First-principles data

## V_O–N complex near the o-Hf0.5Zr0.5O2(100)/a-Al2O3 interface, within non-crystalline Al2O3, 0.0 Å from interface no. 1
HISS results
remark: one site in one model; the same calculation in HSE06 missed its lab check
E(+2/+1) − E_v, orthorhombic Hf0.5Zr0.5O2: 2.52 eV
E(+1/0) − E_v, orthorhombic Hf0.5Zr0.5O2: 2.89 eV
E(0/-1) − E_v, orthorhombic Hf0.5Zr0.5O2: 3.18 eV

## oxygen interstitial near the interface between orthorhombic Hf0.5Zr0.5O2(100) and amorphous SiO2, 0.2 Å into the orthorhombic Hf0.5Zr0.5O2 from interface 1, bonded to 1 Hf + 2 Zr at charge +1, bonded to 1 Hf + 2 Zr at charge -2
TASK results
remark: one site in one model; a metastable level in HSE06; the defect moves or rebonds away from this site; the same calculation in HSE06 missed its lab check
E(0/-1) − E_v, orthorhombic Hf0.5Zr0.5O2: 1.75 eV
E(-1/-2) − E_v, orthorhombic Hf0.5Zr0.5O2: 0.34 eV